First-principles data

SCAN+rVV10 run on TaMoN (P4/nmm), La substituting for Ta, 12.5% La finished: density of states within about 0.4 eV of the Fermi energy = 0.257 states/eV per atom
HISS run on RuCoCu₂ (P4/mmm), platinum-for-cobalt substitution (Pt_Co), 1 in 9 finished: density of states within about 0.4 eV of the Fermi energy = 0.385 states/eV per atom, degree of spin polarisation around E_F = -28.13 %, net magnetic moment of the simulation cell (spin only) = 32.84 μB, max. atomic spin moment m_s = 2.306 μB
PBEsol run on TiTaCo₂Al₄ (Pmm2), neutral antisite cobalt on the tantalum sublattice (Co_Ta), 32-atom cell finished: density of states within about 0.4 eV of the Fermi energy = 0.588 states/eV per atom
AM05 run on HfTaFe2Ga10 (I4/mmm) finished: density of states within about 0.4 eV of the Fermi energy = 0.441 states/eV per atom
LDA run on Fe6CoPt (P4/mmm) finished: density of states within about 0.4 eV of the Fermi energy = 0.710 states/eV per atom, degree of spin polarisation around E_F = -43.67 %, max. atomic spin moment m_s = 2.788 μB
HSE12s run on La4IrO7 (C2/m) finished: density of states within about 0.4 eV of the Fermi energy = 0.121 states/eV per atom
MS0 run on Pd₃NiSi₄ (Pm), neutral antisite silicon on the palladium sublattice (Si_Pd) (site 3 of 3), 32-atom cell finished: density of states within about 0.4 eV of the Fermi energy = 0.287 states/eV per atom
PBEsol run on La₂Ni₄GeSi₃ (P4̄m2), neutral silicon vacancy (V_Si) (4-fold site), 30-atom cell finished: density of states within about 0.4 eV of the Fermi energy = 0.703 states/eV per atom